CCHC(C)CHO/Ru(10-11) adsorption system by rev-vdW-DF2 → shortest C–Ru bond length between adsorbate and surface 2.01 angstrom, shortest O–Ru bond length between adsorbate and surface 2.14 angstrom, length of the longest C-C bond within the adsorbed species 1.48 angstrom, carbon–hydrogen bond length in the adsorbate 1.10 angstrom, carbon–oxygen bond length in the adsorbate 1.29 angstrom